DFT results

When Mo2S4Se2W (space group P3m1, trigonal) is calculated with rev-vdW-DF2, the hole mass (harmonic mean over directions) is 0.950 m_e.
We ran PBEsol on Al2O3 (space group R3m, rhombohedral) (+1.2% uniaxial strain along [0001]) and found that its hole mass (harmonic mean over directions) is 0.767 m_e, its energy relative to the unstrained cell is 1.399 meV/atom and its uniaxial stress, positive in tension is 4.343 GPa.
When La2WO6 (space group I-42m) is calculated with r2SCAN (remark: doubtful), the hole mass (harmonic mean over directions) is 2.132 m_e.
When CrMoO6 (space group Amm2, orthorhombic) is calculated with r2SCAN+rVV10, the hole mass (harmonic mean over directions) is 1.466 m_e.
When GeLi2O6Te (space group R3, rhombohedral) is calculated with PBE+D3(BJ), the hole mass (harmonic mean over directions) is 2.054 m_e.
We ran PBE+D3 on BaBr6Cs2Pb (space group P4/mmm, tetragonal) and found that its hole mass (harmonic mean over directions) is 0.299 m_e.
We ran rVV10 on α-BeCl2 (space group Ibam, orthorhombic) (+2% biaxial strain in the (100) plane, other dimensions held) and found that its hole mass (harmonic mean over directions) is 2.851 m_e, its energy relative to the unstrained cell is 2.755 meV/atom and its mean in-plane stress, positive in tension is 0.977 GPa.
When cubic O2Sn (space group Pa-3, cubic) is calculated with PBEsol (remark: doubtful), the hole mass (harmonic mean over directions) is 2.850 m_e.